Calculated properties

Crystal; Space group; System; Functional; Remark; Result; measured
WMoRh2; No. 47; -; HSE06; -; bulk modulus 319 GPa; -
NaAlS2; No. 15; -; SCAN; doubtful: it includes the strain energy of another functional's geometry; formation energy -1.43 eV/atom; -
Sn2OFBr; No. 67; shear strain of +1.8% between the [010] and [001] directions; r2SCAN; -; "energy relative to the unstrained cell -1.406 meV/atom; shear stress -0.141 GPa"; -
Ta3W4Nb; Pmm2; -; r2SCAN; -; density of states within about 0.2 eV of the Fermi level 0.864 states/eV per atom; -
stannite Cu2HgSiTe4; No. 121; under biaxial strain of +2% in the (110) plane; PET-MAD-S 1.6+D3(BJ) (machine-learned potential); -; "energy relative to the unstrained cell 7.021 meV/atom; mean in-plane stress, positive in tension 1.950 GPa"; -
In2B2AsP3; No. 6; -; r2SCAN; -; formation energy -0.04 eV/atom; -
TaVCN; No. 44; -; r2SCAN; -; formation energy -0.75 eV/atom; -
La2AgIn3; No. 156; at 1.5 GPa; r2SCAN; without LO-TO splitting; highest zone-center phonon frequency 159 cm-1; -
TaNb5N6; No. 187; -; r2SCAN; -; "resistivity from phonons at 300 K (in the basal plane) 21.45 μΩ cm; resistivity from phonons at 300 K (along c) 21.27 μΩ cm; electron-phonon coupling constant λ 0.193; electrons' mean free path at 300 K 13.95 nm"; -
Y2O2BrI; No. 99; -; r²SCAN+D3(BJ); -; lowest optical phonon at the zone centre (negative if imaginary) 63.28 cm⁻¹; -
CuHg3Al8; No. 221; -; PBEsol; -; highest zone-centre vibration of the computed cell 327.1 cm⁻¹; -
Rb2K2CdBi2; No. 166; -; TASK; -; mean electron effective mass 0.31 m_e; -
Y2PS; C2/m; -; vdW-DF3-opt1; -; volume 21.5 Å³/atom; -
SrCaBi4O8; No. 8; -; LDA; -; calculated band gap 2.57 eV; -
chalcopyrite zinc silicon phosphide; -; +1.5% (001) biaxial strain, out-of-plane dimension fixed; r2SCAN; -; "mean distance to the nearest neighbour 2.301 Å; shortest distance from Zn to its first shell of neighbours 2.391 Å; longest distance from Zn to its first shell of neighbours 2.391 Å"; -
CsAgAsCl6; No. 5; under uniaxial strain of +0.5% in the [001] direction; r2SCAN; -; "lattice constant a 7.069 Å; lattice constant b 11.43 Å; lattice constant c 7.574 Å; density 2.874 g/cm³; mean distance to the nearest neighbour 2.516 Å; shortest distance from Ag to its first shell of neighbours 2.449 Å"; -
AgCd2AlO4; No. 121; -; PET-OMat-S (machine-learned potential); -; "elastic constant C44 31.60 GPa; Poisson's ratio (Hill average) 0.393; longitudinal speed of sound in a polycrystal 4.704 km/s; transverse speed of sound in a polycrystal 1.977 km/s; elastic Debye temperature 270.2 K"; -
CsCl-type cobalt aluminide; -; under biaxial strain of +2% in the (111) plane; HSE03; without LO-TO splitting; highest zone-center phonon frequency 348 cm-1; -
LiHgBiF6; No. 143; -; PBEsol; without LO-TO splitting; highest zone-center phonon frequency 405 cm-1; -
Sr2Cu2HgO2Se2; I4/mmm; -; LDA; -; density of states within about 0.2 eV of the Fermi level 0.059 states/eV per atom; -
InB3Sb4; No. 8; -; LDA; -; volume 21.3 Å³/atom; -
MnAu4; C2/m; -; PBEsol; not the ground state; "density of states within about 0.4 eV of the Fermi level 0.389 states/eV per atom; highest zone-centre vibration of the computed cell 173.0 cm⁻¹; largest spin moment on one atom 4.046 μB"; MnAu4 (I4/m): ordered moment 4.15 μB (for Mn, ordered alloy)
A15 Ta3Pt; -; -; optB86b-vdW; -; formation energy -0.41 eV/atom; -
Y3LuGaB3; No. 8; -; r2SCAN; -; calculated band gap 0.00 eV; -